Simulation summary

| Formula | Space group | Case | Method | Remark | Result |
|---|---|---|---|---|---|
| CaV2PdO8 | P-3 | - | r²SCAN | - | conduction-band effective mass 2.78 m0 |
| YSc2In3N6 | P-3m1 | - | WC | doubtful: it includes the strain energy of another functional's geometry | E_f -1.14 eV atom⁻¹ |
| antiperovskite Y3TlC | - | - | rev-vdW-DF2 | - | lowest zone-center optical phonon frequency (negative if imaginary) 78.75 cm-1 |
| tetragonal Mg2NbPd3 | P4/mmm | (100) plane strained biaxially by +1% | HSE06 | - | lowest zone-center optical phonon frequency (negative if imaginary) 80.11 cm-1 |
| Hg3MgS4 | P-43m | - | PBEsol | - | conduction-band effective mass 0.05 m0 |
| rhombohedral BaSr2Sc4O9 | R-3m | - | rigid-ion Morse (force field) | - | polycrystalline shear modulus in the Voigt-Reuss-Hill approximation 67.85 GPa; VRH Young's modulus 173.6 GPa; C11 232.5 GPa; C12 83.81 GPa; C13 67.39 GPa; C33 279.6 GPa |
| monoclinic Mg2Hg2Te3Se | Cm | - | HSE06 | - | maximum zone-centre phonon frequency ω_max of the modelled cell 284.1 cm-1; mixing enthalpy with respect to Cm MgHgSe2 and Cm MgHgTe2 -8.916 meV/atom |
| tetragonal Ba2TlSbO6 | I4/m | 4 GPa | HSE12s+SOC | without LO-TO splitting | maximum zone-center phonon frequency (no LO-TO splitting) 792 cm-1 |